According to r²SCAN, Ni2HfGa intermetallic (space group Fm-3m, no. 225) has an αV/3 at 1000 K of 12.8 10⁻⁶/K and an αV/3 at 1300 K of 12.9 10⁻⁶/K.

According to r²SCAN+rVV10, tin(II) oxalate (space group C2/c, no. 15) has a mean phonon frequency ⟨ω⟩ for Sn atoms of 113 cm⁻¹, a mean phonon frequency ⟨ω⟩ for C atoms of 965 cm⁻¹ and a mean phonon frequency ⟨ω⟩ for O atoms of 505 cm⁻¹.

According to r²SCAN, Cs4PaO2(CO3)3 (space group C2/c, no. 15) has a mean phonon frequency ⟨ω⟩ for Cs atoms of 59 cm⁻¹, a mean phonon frequency ⟨ω⟩ for Pa atoms of 122 cm⁻¹, a mean phonon frequency ⟨ω⟩ for C atoms of 952 cm⁻¹ and a mean phonon frequency ⟨ω⟩ for O atoms of 430 cm⁻¹.

At the r²SCAN level, barium hexagallate (space group P6_3mc, no. 186) shows a static dielectric constant ε0 of 13.3.